Compound, Symmetry, Case, Theory, Remark, Result
reaction Rh(cod)* + O* → Rh(cyclo[CCH2CH2CHCHCH2CH2CH])* + OH* on Rh(211), -, "cod: 1,5-cyclooctadiene", r2SCAN+rVV10//rev-vdW-DF2, this method puts whole depositions too far uphill; the slab's lower magnetic state isn't used, "reaction energy relative to isolated adsorbed species, without coadsorbate interactions -0.42 eV"
tetragonal niobium trialuminide, No. 139, "V_Nb–H complex, hydrogen absorbed from gaseous H2 at a site bordered by 4 Al, counting the cost of creating the vacancy by moving one Nb to its elemental phase", PBEsol on rescaled r2SCAN geometries, not checked against measurements, dissolution energy neglecting zero-point vibrations 2.65 eV; energy of dissolution (r2SCAN ZPVE included) 2.64 eV
Pt single atom on a free-standing 1H-WSe2 monolayer with a single O-for-Se substitution in the top Se layer, -, -, RPBE on r2SCAN+rVV10 geometries, not checked against measurements, "through-sheet diffusion barrier from above, starting at the landing site 2.82 eV; through-layer migration barrier for an atom landing on the lower face, relative to its landing site 3.04 eV"
orthorhombic zirconium disilicide, No. 63, W atom occupying a Zr lattice site (W_Zr), LAK + defect scattering theory, not checked against measurements, "average residual resistivity per at.% over crystal directions, dilute limit 55.0 μΩ cm per at.%"
gaseous RuCpH(CO)2⁻, -, "doublet, anion of: dicarbonyl(cyclopentadienyl)hydridoruthenium", ωB97X-D3(BJ), the ion is at best metastable, zero-point energy 2.937 eV
"ABC-type thermal ALD of IrSi (A = Ir(CH2CHCH2)3, B = Si2Cl6, C = H2) on Si-terminated IrSi(011) (cell axes b < a < c)", -, "doses: 10 Pa for 2 s then 100 Pa for 10 s then 100 Pa for 10 s, with 5 s purges", a mean-field microkinetic model on r2SCAN+rVV10//rev-vdW-DF2 (worse than guessing on published processes), "this model missed its lab check; growth from the precursor alone may be false; the model has no sink for the precursor's carbon, so any that stays limits growth; no growth of IrSi, with solid C favoured; that may be false, as this functional puts deposition too far uphill", "net GPC (Ir, 100 °C) 0.00 atoms/nm²; net GPC (Si, 100 °C) 0.00 atoms/nm²"
decomposition of Ti(N(CH3)2)4* to Ti(N(CH3)2)3* and N(CH3)2* on the aluminum-terminated (110) surface of Al3Ti, -, -, harmonic transition-state theory on r2SCAN+rVV10//rev-vdW-DF2, "the same calculation in rev-vdW-DF2 missed its lab check on barriers; the barrier may be too low, as DFT didn't follow the whole path", "log10 of the forward rate constant in s⁻¹ at 200 °C 7.9; log10 of the forward rate constant in s⁻¹ at 300 °C 8.9; log10 of the forward rate constant in s⁻¹ at 400 °C 9.6; log10 k_b (s⁻¹ per site, unit coverages) at 300 °C -4.3; reactive sticking coefficient at 300 °C (log10) -0.4"
decomposition of surface-bound SiF(CH3)2 to surface-bound Si(CH3)2 and fluorine adatom on Ir(111), -, -, harmonic transition-state theory on RPBE//rev-vdW-DF2, -, "log10 of the forward rate constant in s⁻¹ at 200 °C -1.9; log10 of the forward rate constant in s⁻¹ at 300 °C 0.7; log10 of the forward rate constant in s⁻¹ at 400 °C 2.6; log10 k_b (s⁻¹ per site, unit coverages) at 300 °C 9.4"
180° domain boundary on (10-10) in wurtzite Al0.500Sc0.250Ga0.250N, -, "IDB* zigzag wall, one random alloy configuration, 216-site supercell", r2SCAN+rVV10, -, single-domain lattice constant a 3.232 Å; single-domain lattice constant c 5.083 Å
"bare cubic TaN(100), distorted", -, "O atom (bonded to C, and to Ta of the surface; accepting an H bond from O) of intact adsorbed hexafluoroacetylacetone (enol), coverage 0.65 per nm²", RPBE ΔSCF on r2SCAN+rVV10 geometries, "not checked against measurements; the thin slab distorts; the surface is metastable, as it has a lower form; the slab is probably too thin, so it may be 0.4 eV off", "core-level O 1s binding-energy shift (relative to O bonded to C in gaseous Hhfac, after adding the adsorbate-free surface's work function) -3.62 eV"
cleavage of Al(C2H5)3I* into Al(C2H5)2I* and C2H5* on γ-TiAl(110) terminated by Al, -, -, rev-vdW-DF2, this method missed its lab check, forward activation barrier from the adsorbed reactant 0.50 eV
scission of surface-bound RuO(OH) into surface-bound RuO and OH on Ru(10-15), -, -, optB88-vdW//rev-vdW-DF2, "the same calculation in rev-vdW-DF2 missed its lab check; the barrier may be too low, as DFT didn't follow the whole path", forward activation barrier from the adsorbed reactant 0.28 eV
cubic germanium, No. 227, "Ti replacing Ge at the coherent twin interface with (111) twin plane, in the q = 0 charge state", HSE06 on r2SCAN geometries (VASP), not checked against measurements, segregation energy at the site closest to the fault plane (negative = bound) -0.093 eV
N_O in amorphous In-Ga-Zn-O (In:Ga:Zn = 4:1:1), -, "on O site, pre-defect bond distances to Ga/In/In = 1.82/2.11/2.17 Å", HSE06, "a learned potential made the glass; not checked against measurements, and a related check on crystals missed; a single hole may be bound too weakly; one site in one model", donor ionization energy (+1/0) 0.81 eV; E_c − ε(0/−1) 0.34 eV; ε(+1/0) − E_v 1.42 eV; acceptor ionization energy (0/−1) 1.89 eV
antipolar orthorhombic (Pbca) Hf0.5Zr0.5O2 with Mn on 3.12% of the cation sites and compensating vacancies on 1.56% of the O sites, -, "stress-free, one quasi-random Zr16Hf15MnO63 cell", HSE06 on r2SCAN+rVV10 geometries, not checked against measurements, ΔE vs. Pca2_1 -8.0 meV per formula unit
Ga DB (As_2O back-bonded) near Al2O3/In0.5Ga0.5As(001) with cation termination, -, "0.5 Å into the In0.5Ga0.5As from interface 2, the lower cation-terminated (001) face of In0.5Ga0.5As against Al2O3, total charge 0, reaction: among the atoms of Ga• + HF, a step that breaks In-As, In-F, Al-O and O-H and forms Ga-F, In-H and Al-F", r²SCAN, one path at one site in one model; not checked against measurements, reaction energy from isolated reactants to isolated products 0.42 eV
NiCl2 (10-14) with one NiCl2 unit added, -, "reaction Ni* + 2 Cl* + 2 Hacac(g) → Ni(acac)2(g) + 2 HCl(g) at the added Ni atom (originally bonded to 4 Cl), lateral cell area of 1.44 nm²", HSE06-D3(BJ)//r2SCAN+rVV10, r2SCAN+rVV10 missed its lab check on which materials etch; another spin state is close in energy, overall ΔE per removed atom 1.17 eV
reduced-density amorphous InGaZnO4 (ρ = 4.75 g cm⁻³), -, "In atom (bonded to 5 O; to 6 O without the defect; 2.17 Å from the defect) at an O vacancy (charge +2; the missing O was bonded to 2 In, 1 Ga and 1 Zn; nearest metals Ga at 2.1 Å, In at 2.2 Å, In at 2.7 Å, Zn at 2.9 Å and Ga at 3.1 Å)", HSE06 on r2SCAN geometries, "such values missed their lab check, which had only other elements; a learned potential made the glass; includes a lasting rearrangement of the glass", ¹¹⁵In quadrupolar coupling constant C_Q 406 MHz
InP, F-43m, "slip by 1/2[1-10] on (111), in the shuffle set, with 10×10²⁰ free holes per cm³", PBEsol on r2SCAN geometries, not checked against measurements, "unstable stacking energy, atoms relaxed laterally as well as along the fault normal 769 mJ/m²"
alpha-quartz silica, -, "Si-site vacancy (V_Si), charge -3, spin 1/2, about C1 symmetry, nucleus: O with 2 Si at 1.61 to 1.62 Å, part of the defect, 3.55 Å from the atom with the most spin", HSE06, "HSE06, which gave the structure, may spread the hole too far", a_iso(¹⁷O) 0.10 MHz; anisotropic part b of the ¹⁷O hyperfine interaction (A∥ = a_iso + 2b) -0.18 MHz; nuclear quadrupole coupling constant of ¹⁷O -6.03 MHz; EFG asymmetry parameter η 0.20; spin density integrated over the atom's Voronoi cell -0.001 electrons
tetragonal copper dialuminide, No. 140, "Hf diffusion by exchange with a vacancy, on the Al sublattice, in a pair with one Al vacancy", RPBE on r2SCAN geometries, not checked against measurements; activation energies built on it missed their lab check, "activation energy for migration within the (110) plane 1.59 eV; upper bound on the migration barrier for three-dimensional diffusion 2.62 eV; highest saddle-point energy for solute jumps, relative to the most stable solute–vacancy pair 1.56 eV"
amorphous In-Ga-Zn oxide (In:Ga:Zn = 1:1:2), -, "In atom (neighbours O at 2.09, 2.12, 2.14, 2.16 and 2.37 Å; nearest metal Ga at 3.08 Å; 4.77 Å from the defect) at an O vacancy holding one H (charge 0; as H on metal; the missing O was bonded to 1 In and 2 Zn; nearest metals In at 1.6 Å, Zn at 2.2 Å, Zn at 2.4 Å, Zn at 3.1 Å and Ga at 3.4 Å)", LAK on r2SCAN geometries, a learned potential made the glass; it may ionize in a larger cell; this form is never the stable one in HSE06, integrated s spin density within the atom's PAW sphere 0.009 electrons; p-orbital spin population in the atom's PAW sphere 0.004 electrons; d contribution to the atomic spin moment inside the PAW sphere 0.001 electrons
non-crystalline HfO2 layer over a non-crystalline InGaZn4O7 underlayer, -, mean line of the regular O atoms inside the amorphous HfO2 in a stack, PBEsol on HSE06 geometries, one small model of the interface, site-to-site standard deviation of the initial-state O 1s binding energy shift 0.27 eV
the reaction Co(tmeda)Cl2* + Al(CH3)2* → Co(tmeda)Cl* + Al(CH3)2Cl* on Al/Co-terminated CoAl(110), -, tmeda: tetramethylethylenediamine, optB88-vdW//rev-vdW-DF2, this method puts whole depositions too far uphill, "reaction energy relative to isolated adsorbed species, without coadsorbate interactions -0.78 eV"
aqueous [TiO(C6H4O2)(OH)2]²⁻, -, "distorted square pyramidal, singlet, ligand bound by 2 phenolic O; ligand, in any protonation state: catecholate", B3LYP-D4/C-PCM with no outer waters, -, shortest bond length from Ti to the ligand's phenolic O 2.038 Å; longest bond length from Ti to the ligand's phenolic O 2.058 Å; r(Ti-oxo) 1.692 Å; minimum Ti–OH bond distance 1.930 Å; maximum Ti–O bond length to a hydroxide ligand 1.952 Å
orthorhombic Ni5Ga3Sn2, No. 63, "r²SCAN geometry, a < c < b setting", PBEsol + Boltzmann transport with a constant relaxation time, the same calculation in r2SCAN missed its lab check on Hall coefficients for a constant mean free path; so anisotropic that a polycrystal's value can lie far from the mean, "ordinary R_H at 295 K (H ∥ a, low-field limit, negative if electron-like) 2.51 ×10⁻¹⁰ m³/C; ordinary R_H at 295 K (H ∥ b, low-field limit, negative if electron-like) 0.828 ×10⁻¹⁰ m³/C; low-field ordinary Hall coefficient R_H at 295 K for B ∥ c 1.22 ×10⁻¹⁰ m³/C; 295 K ordinary Hall coeff. (low field, avg. over directions, − for electrons, + for holes) 1.52 ×10⁻¹⁰ m³/C"
A-lanthanum oxide, -, "Mn atom occupying a La lattice site (Mn_La), N↑ − N↓ equivalent to 3 μB at q = +1 and 4 μB at q = 0, higher-lying local minimum at q = +1", DD-r2SCAN, one charge is never the lowest (negative U); may be a broken-symmetry spin state; such values missed their lab check, FWHM at 0 K of the luminescence from electron capture by a centre of charge +1 0.47 eV
a-Si3N4, -, "reaction Si-N + HF → Si-F + H-N of one molecule with one Si-N bond, single reaction site picked for a low TS: breaking bond 1.78 Å, first shell of attacked Si 4 N, first shell of leaving N 3 Si, angles to the bond at leaving atom 116° and 125°", r2SCAN+rVV10, a learned potential made the glass, ZPE(pre-reaction complex) − ZPE(free molecule) − ZPE(empty glass) 0.05 eV
a free-standing (100) film of 7 cation layers cut from monoclinic (P21/c) HfO2, -, bare, r2SCAN+rVV10, not checked against measurements, mean cation–O bond length for 2-coordinate O on the higher-vacuum-level side 1.97 Å; mean Bader charge q_B of oxygen with 2 cation neighbours at the face where the vacuum level is higher -1.21 e; mean cation–O bond length for 4-coordinate O on the higher-vacuum-level side 2.23 Å; mean Bader charge q_B of oxygen with 4 cation neighbours at the face where the vacuum level is higher -1.38 e
cubic magnesium oxide, No. 225, "oxygen recoil atom, E_PKA = 20.6 eV, one run, T = 0 K, 184 atoms, CN = 6 (Mg), initial velocity ≈3° off [110] and 44° off the PKA→bonded neighbor vector, impact parameter b = 0.2 Å to O 3.0 Å ahead", r2SCAN molecular dynamics, -, distance between the recoiling atom and its original site 2.87 fs into the recoil 0.45 Å; distance between the recoiling atom and its original site 3.61 fs into the recoil 0.56 Å; distance between the recoiling atom and its original site 5.95 fs into the recoil 0.89 Å; distance between the recoiling atom and its original site 8.65 fs into the recoil 1.22 Å; distance between the recoiling atom and its original site 13.38 fs into the recoil 1.65 Å; distance between the recoiling atom and its original site 18.23 fs into the recoil 1.97 Å
the gas-phase reaction [Li(NEtMe)]2 → 2 Li(NEtMe), -, -, PBE0-D3(BJ), not checked against measurements, "Δ_dissH(298 K) 229.8 kJ/mol; ΔS(298 K, 1 bar) for the reaction 183 J/(mol K)"
ion-pair production in the gas phase (e + [MgF2]2 → MgF2⁺ + MgF2⁻ + e), -, -, B2GP-PLYP-D3(BJ)//ωB97X-D3(BJ), not checked against measurements, "E_th (thermochemical, 0 K) 14.75 eV"